Simulation summary

Formula, Symmetry, System, Functional, Remark, Highest-frequency Γ mode without LO–TO splitting [1/cm]
beta-Mg3As2, P-3m1, "+2% biaxial strain in the (10-10) plane, other dimensions held", GGA-PBEsol, without LO-TO splitting, 272
InGaN2, P3m1, at 3 GPa, GGA-PBEsol, without LO-TO splitting, 663
Sb2FeGaO6, R3, -, SevenNet-0 (machine-learned potential), without LO-TO splitting, 639
Ru6GeSi, R-3m, -, PET-OMat-S (machine-learned potential), without LO-TO splitting, 389
TeSe, P3221, -0.8% (0001) biaxial strain, DFT-LDA, without LO-TO splitting, 181
InAgO, C2/m, -, GGA-PBE, without LO-TO splitting, 493
L12 TaIr3, -, -, SevenNet-0 (machine-learned potential), without LO-TO splitting, 107
In3PAs2, I-4m2, -, PET-OMAD-S (machine-learned potential), without LO-TO splitting, 300